Compound; Symmetry; Case; Functional; Remark; Result
hydroxylated w-ZnO(0001) with a bridging OH coverage of 5.6 nm⁻²; -; "surface Zn atom (bonded to 4 O; 1.3 Å below the adsorbate-free surface's top heavy atom; one of 2 alike) beside intact adsorbed Cl2, areal coverage of 0.92 per square nanometer"; HSE06 ΔSCF on r2SCAN+rVV10 geometries; "its lab check passed, but had no case like this; the slab has an unscreened polarization field; partly dissociated, with a bond stretched by over 18%; the slab's own field lowers the top's lines by roughly 0.2 eV against the substrate's; at best metastable, as a reacted form is lower; a bond of the surface opens"; XPS chemical shift of Zn 2p3/2 from the substrate component 0.71 eV
Rh_2 cluster on the clean m-ZrO2(-111) surface; -; most stable cluster geometry obtained, surface reaction not included; HSE06+D3(BJ)//r2SCAN+rVV10; "the same calculation in r2SCAN+rVV10 missed its lab check; rests on an intact structure that is metastable against reacting with the surface"; "energy gain per atom on clustering of isolated adatoms (positive if clustering is favorable) 0.62 eV; reaction energy for cluster(N) → cluster(N−1) + isolated adatom, all adsorbed 1.25 eV"
gas-phase dissociation MgCp(iPr) → Mg(iPr) + Cp; -; -; B2GP-PLYP-D3(BJ)//ωB97X-D3(BJ); not checked against measurements; BDE at 0 K 3.58 eV
gaseous InF3(CO); -; name: carbonyltrifluoroindium; G0W0@ωB97X-D3(BJ)//ωB97X-D3(BJ); not checked against measurements; "binding energy of occupied level 8, counted from the highest, with levels of like energy grouped 26.3 eV; binding energy of occupied level 9, counted from the highest, with levels of like energy grouped 35.3 eV; binding energy of occupied level 10, counted from the highest, with levels of like energy grouped 37.9 eV"
bilayer of GaSe-type Ga2SSe (S-Ga-Ga-Se from the bottom) on GaSe in AbbA CaaC stacking; -; stacking order: bottom → top, anions: uppercase, in-plane lattices: strained to match; optB86b-vdW; not checked against measurements; calculated electronic band gap 1.47 eV
Nb4N3; I4/mmm, tetragonal; Cl at a vacancy trap on the Nb sublattice, energetically preferred Nb site, 5 Nb and 8 N in the coordination shell of Cl; r2SCAN; not checked against measurements; "interstitial Cl–vacancy binding energy without zero-point correction (positive = attractive) 2.77 eV; ZPE-corrected binding energy of interstitial chlorine to the vacancy (positive for attraction) 2.78 eV"
MgO; -; pair made of Mg-site B and Mg-site Sc (B(Mg)–Sc(Mg)), charge -1, spin 1/2, about Cs symmetry, nucleus: O with 5 Mg at 1.98 to 2.06 Å, 3.23 Å from the atom with the most spin; HSE06; -; p-projected spin magnetization within the atom's PAW sphere 0.009 electrons
atomic fluorine adsorbed on suspended monolayer 2H-MoS2 subjected to 4% equibiaxial tension; -; -; HSE06; "depends on the cell's size; such values missed their lab check"; "(0/-1) acceptor level above the valence band 1.32 eV; (0/-1) acceptor level below the conduction band -0.04 eV; (0/-1) charge transition level relative to the vacuum level -4.83 eV"
the second intermediate in the aqueous oxidation of the Si-Si bond of SiHF-Si on an edge of a ten-atom cage cut from silicon and capped with H, as on a (100) face (a cluster model of silicon) by H2O2 with F⁻; -; "3 further explicit waters, etchant at 1 mol/L, its parts already together, multistep oxidation; at this point: adduct"; B3LYP-D4/C-PCM; -; "silicon–silicon separation along the bond to the leaving group 2.367 Å; length of the new Si-O bond 1.936 Å; ∠(new bond, bond to LG) 86 °"
surface-hydroxylated (0001) α-Al2O3 (areal density of bridging OH = 15.3 nm⁻²); -; "C atom (bonded to 3 H and O; one of 3 alike) of intact adsorbed Al(OMe)3, areal coverage of 0.73 per square nanometer"; HSE06 ΔSCF on r2SCAN+rVV10 geometries; not checked against measurements; core-level C 1s binding-energy shift (relative to C bonded to 3 H and O in gaseous Al(OMe)3) -1.19 eV
inward diffusion of P at the Ru(10-10) surface; -; 1.4 P atoms/nm², from its most stable site on the surface to that 2.15 to 4.3 Å deep; RPBE on rescaled rev-vdW-DF2 geometries; "not checked against measurements; the saddle leads to a state with a displaced host atom"; ZPE-uncorrected overall barrier 5.21 eV
h-BN; P6_3/mmc, hexagonal; pair made of B-site Mg and a N vacancy (Mg(B)–V(N)), at the measured lattice, charge -1, spin 1/2, about Cs symmetry, nucleus: N with 3 B at 1.43 to 1.46 Å, 1.46 Å from the atom with the most spin, mean of 2 alike; HSE06; -; "¹⁴N isotropic hyperfine coupling constant -2.24 MHz; dipolar hyperfine coupling T of ¹⁴N (A∥ = A_iso + 2T) 0.44 MHz; ¹⁴N quadrupole coupling constant e²qQ/h -0.41 MHz; asymmetry parameter η 0.28; ∫(ρ↑ − ρ↓) dV over the atom's Voronoi cell 0.010 electrons; s-projected spin magnetization within the atom's PAW sphere -0.001 electrons"
La,Nb co-doped antipolar orthorhombic Pbca ZrO2 with 6.25% La and 6.25% Nb on the cation sites; -; on a (001) polar-phase template at +2% epitaxial strain, in its own energetically favored orientation, one Zr28La2Nb2O64 quasirandom configuration; HSE06 on r2SCAN+rVV10 geometries; not checked against measurements; calculated electronic band gap (counting any defect levels) 4.46 eV
heavily doped InGaZnO4 (R3m) in which 1.4×10²¹ scandium atoms per cm³ replace 11.1% of the gallium atoms; -; non-SOC calculation, crystal with distinct Ga and Zn layers, ordered array of charge-neutral dopants, undoped lattice constants from r2SCAN; HSE06 on r2SCAN geometries; not checked against measurements; "VBM energy of the doped crystal relative to the pristine VBM, after alignment at the host cores 0.005 eV; spectral weight retained by the valence band edge 99 %; Sc contribution to the valence band maximum 0.3 %; conduction-band shift ΔEc relative to the undoped crystal, aligned at the host cores 0.129 eV; unfolded weight at the conduction band edge Ec 96 %; percentage contribution of scandium to the conduction band minimum (CBM) 0.9 %"
non-crystalline In-Ga oxide of metal composition In:Ga = 1:5; -; "O atom (bonded to 3 Ga; 2.87 Å from the defect) at an O vacancy holding one H (charge +1; as H on metal; the missing O was bonded to 3 Ga; nearest metals Ga at 1.9 Å, Ga at 2.1 Å, Ga at 2.4 Å, Ga at 3.4 Å and Ga at 3.6 Å)"; r2SCAN; "such values missed their lab check; a learned potential made the glass; includes a lasting rearrangement of the glass"; "¹⁷O quadrupole coupling constant (C_Q) 3.73 MHz; electric field gradient asymmetry parameter 0.09"
Co(0001) with a terrace F coverage of 1.2 nm⁻²; -; etch step *Co + *F → CoF(g) (the Co is an adatom, and takes F from the terrace), 0.84 nm² surface cell; r2SCAN+rVV10; "not checked against measurements; its electronic state is in doubt"; ΔE_reaction (product adsorbed, most stable form found) -0.31 eV
orthorhombic Hf0.5Zr0.5O2 slab between the (111) surfaces of two TiN electrodes; -; "O atom (bonded to 2 Ti at 2.14 to 2.33 Å and 3 Zr at 2.22 to 2.37 Å; 2.4 Å from the defect's centre; 1.5 Å outside the electrode's outer plane that the polarization points towards) at a Ti vacancy (in the electrode's outer plane that the polarization points towards) in a stack"; r2SCAN ΔSCF; "atoms' shifts narrowly missed their lab check; one small model of the interface; atoms move off their sites; the stack's own moments are left out"; ΔBE (O 1s, same atom, with defect minus without) 0.00 eV
polar o-ZrO2 with 6.25% of the cations replaced by Ca and 3.12% of the O sites left vacant as compensation; -; 0% biaxially strained (001) film, disorder represented by a single Zr30Ca2O62 SQS, concerted polarization flip via Pbcm as the oxygens pass between cations from one side of their plane to the other; PBEsol; "not checked against measurements; the polar phase is strongly distorted"; "switching barrier Eb 161.6 meV per formula unit; energy of the polarization-reversed state with respect to the starting state, for a fixed dopant arrangement 9.5 meV per formula unit; Ps = ΔP/2 along the c axis 77.6 μC/cm²"
TMS-capped α-cristobalite SiO2(101) (2.4 OTMS/nm², 2.4 OH/nm²); -; etch step (*O)Si(CH3)3 + HF(g) + H2O(g) → *OH + H2O(g) + SiF(CH3)3(g) (HF breaking the last Si-O back bond, with H2O as the proton's relay), 1.63 nm² surface cell; transition-state theory on ωB97M-V//r2SCAN+rVV10; r2SCAN+rVV10 missed its lab check on barriers; "log10 of the first-order rate constant in s⁻¹ for reaction of the adsorbed reactant at 25 °C -16.8; log10 of the first-order rate constant in s⁻¹ for reaction of the adsorbed reactant at 250 °C -4.6; log10 of the first-order rate constant in s⁻¹ for reaction of the adsorbed reactant at 600 °C 1.9"
non-crystalline Ga-Zn oxide of metal composition Ga:Zn = 1:1; -; "O atom (bonded to 2 Ga and 1 Zn; 3.21 Å from the defect) at interstitial H (charge -1; as H on metal; nearest metals Zn at 1.6 Å, Zn at 1.8 Å, Ga at 2.8 Å, Zn at 2.9 Å and Zn at 2.9 Å)"; r2SCAN; "such values missed their lab check; a learned potential made the glass; usually not the lowest form at this charge"; "¹⁷O quadrupole coupling constant (C_Q) 4.52 MHz; electric field gradient asymmetry parameter 0.39"
restructured, hydroxylated tetragonal-phase SrTiO3(001) slab, SrO-terminated, with OH bridging pairs of Sr and lattice OH, 1.7 OH per square nanometre swapped for Cl; -; reaction OH(surface) + 1/2 Cl2(g) → Cl(surface) + 1/2 O2(g) + 1/2 H2(g), 1.21 nm² surface cell; HSE06//r2SCAN+rVV10; not checked against measurements; coverage-averaged reaction energy, 0 → this coverage 0.54 eV
non-crystalline In-Zn oxide of metal composition In:Zn = 2:1; -; "H atom (neighbours Zn at 1.64 Å (which has 3 O), Zn at 1.75 Å (3 O); nearest O at 2.58 and 2.74 Å) at interstitial H (charge -1; as H on metal; nearest metals Zn at 1.6 Å, Zn at 1.8 Å, Zn at 2.9 Å, In at 2.9 Å and In at 3.1 Å)"; LAK on r2SCAN geometries; "such values missed their lab check, which had only other elements; a learned potential made the glass; usually not the lowest form at this charge"; "²H QCC (C_Q) 0.066 MHz; electric field gradient asymmetry parameter 0.27"
NiCp(NO) adsorbed on Ni-terminated δ-Ni2Si(100) (axes b < a < c) precovered with 15.3 Si per nm²; -; surface cell area 1.05 nm²; rev-vdW-DF2; -; "shortest interfacial Ni–Si bond, adsorbate Ni to surface Si 2.27 Å; shortest interfacial N–Si bond, adsorbate N to surface Si 1.83 Å; shortest interfacial O–Si bond, adsorbate O to surface Si 1.75 Å; d_max(Ni-C) within the adsorbate 2.17 Å; length of the longest C-C bond within the adsorbed species 1.45 Å; intra-adsorbate Ni–N bond length 1.99 Å"
Sr-Zr co-doped wurtzite GaN with 8.33% Sr and 8.33% Zr on the cation sites; -; fully relaxed Ga40Sr4Zr4N48 supercell, one special quasi-random structure; HSE06; not checked against measurements; piezoelectrically stiffened longitudinal sound velocity along the c axis 7.17 km s⁻¹
reaction NiCp(NO)* → Ni(Cp)* + NO* on Al/Ni-terminated NiAl(110) precovered with 3.0 (Cp) per nm²; -; surface cell area 1.64 nm²; harmonic transition-state theory on RPBE//rev-vdW-DF2; "may be too fast, as any rise to the separated fragments isn't counted; the reactant is unbound in this method, so this means little"; "lg(k_fwd/s⁻¹) at 200 °C 4.6; lg(k_fwd/s⁻¹) at 300 °C 6.1; lg(k_fwd/s⁻¹) at 400 °C 7.1"
an O vacancy in amorphous In-Ge oxide (In:Ge = 5:1); -; mean over sites; HSE06 (relaxed in HSE06); "a learned potential made the glass; probably too shallow; leaves out levels buried in the valence band, so may be too shallow; some of its traps are shallow in r2SCAN, and may ionise in a larger cell"; occupied KS defect level relative to the CBM, charge state 0 -1.22 eV
a shorted capacitor of polar (Pca21) HfO2 (001) between Al(111) electrodes; -; 8 cation planes thick, fcc Al strained to fit the film, abrupt single-domain model, polarization counted from cubic fluorite; PBEsol on r2SCAN+rVV10 geometries; "the same calculation in r2SCAN+rVV10 missed its lab check; the electrode is strained by up to 7.3%; includes any change in the interface's bonding"; change in electron barrier height on polarisation reversal (pointing away from the electrode minus towards it) -0.19 eV
cubic La2O3; -; interstitial Cl atom (Cl(i)); r2SCAN; this charge state isn't settled; QTAIM charge of the Cl atom with the defect in the +2 charge state 0.08 e
gas-phase protolysis TaH3Cp2 + CH3SH → TaH3(CH3S)Cp + CpH; -; -; r2SCAN-D4//ωB97X-D3(BJ); "the same calculation in ωB97M-V missed its lab check on activation energies; part of the path wasn't followed, so the barrier may be higher"; 298 K activation enthalpy for the singlet channel measured from the separated-reactant asymptote 142.9 kJ/mol
interstitial H near the SiO2/Si0.75Ge0.25(001) interface, with Si0.75Ge0.25 strained to match Si; -; 0.6 Å from interface 1 in a-SiO2, bonded to 1 Si for q = +1 and to 1 Si for q = -1; r2SCAN; "one site in one model; one charge is only metastable; includes a wider rearrangement of the stack; its rebonding leaves an atom further out short of a bond; the same calculation in HSE06 missed its lab check"; E(0/-1) − EV, with EV of Si0.75Ge0.25 0.78 eV
reaction Rh(hfac)(CO)2* → Rh(CO)2* + hfac* on Rh(111) precovered with 5.7 CO per nm²; -; 1.57 nm² cell, hfac: hexafluoroacetylacetonate; harmonic transition-state theory on optB88-vdW//rev-vdW-DF2; "the same calculation in rev-vdW-DF2 missed its lab check on clean surfaces' barriers; the barrier may be too high, as the path starts above the reactants' lowest state; may be too fast, as any rise to the separated fragments isn't counted"; "lg(k_fwd/s⁻¹) at 200 °C 2.0; lg(k_fwd/s⁻¹) at 300 °C 3.8; lg(k_fwd/s⁻¹) at 400 °C 5.0; log10(reaction probability per collision from the gas) at 300 °C, site blocking by the layer ignored 0.0"
non-crystalline Ga-Zn oxide of metal composition Ga:Zn = 2:1; -; "Zn atom (bonded to 4 O; 3.82 Å from the defect) at interstitial H (charge -1; as H on metal; nearest metals Ga at 1.5 Å, Ga at 3.3 Å, Zn at 3.3 Å, Ga at 3.3 Å and Ga at 3.4 Å)"; HSE06 on r2SCAN geometries; "such values missed their lab check; a learned potential made the glass; usually not the lowest form at this charge; includes a lasting rearrangement of the glass; the sign means little, as η is near 1"; QCC C_Q for Zn-67 9.6 MHz